Q: What does r2SCAN+rVV10 give for isolated Cu(ads) on biaxially strained Mo(110) (ε = −3%, compressive) (remark: this method missed its lab check on metal adatoms)?
A: The E_ads (vs. isolated atom, negative = bound) is -3.738 eV.

Q: What does RPBE give for a single Cu adatom on a pseudomorphic Zn bilayer on Cu(111) (remark: the same calculation in r2SCAN+rVV10 missed its lab check on metal adatoms; the adatom is metastable, as it's lower once it enters or rearranges the surface; the added element's arrangement is assumed)?
A: The E_ads (vs. isolated atom, negative = bound) is -1.690 eV.

Q: What does DFT-PBEsol give for isolated Cu_ad on W(110) (biaxial tension, ε = 3%) (remark: the same calculation in r2SCAN+rVV10 missed its lab check on metal adatoms)?
A: The E_ads (vs. isolated atom, negative = bound) is -3.955 eV.

Q: What does RPBE give for a magnesium adatom on ruthenium (0001) (remark: the same calculation in r2SCAN+rVV10 missed its lab check on metal adatoms)?
A: The E_ads (vs. isolated atom, negative = bound) is -1.978 eV.